First-principles data

| formula | space group | method | remark | compression modulus [GPa] | measured |
|---|---|---|---|---|---|
| trigonal GaIn2P2Sb | P3m1 | PBEsol | - | 58 | - |
| simple cubic Ge | Pm-3m | PBE | - | 69 | Ge (diamond, Fd-3m): bulk modulus 75 GPa (single crystal, adiabatic) |
| trigonal SnSi5Ge6 | P3m1 | GFN1-xTB (tight binding) | - | 72 | - |
| cubic Au3Co | Pm-3m | PBE | not the ground state | 137 | - |
| orthorhombic In2B2AsP3 | Fmm2 | MACE-MPA-0 (machine-learned potential) | doubtful: it relaxed to a cell whose proportions differ from the given one's by over 8% | 74 | - |
| trigonal AlGa2PAs2 | P3m1 | PET-OMAD-S (machine-learned potential) | - | 70 | - |
| tetragonal Cs2FI | P4/mbm | PBEsol | - | 13 | - |
| orthorhombic Sn2SiGeO8 | Immm | PBEsol | - | 225 | - |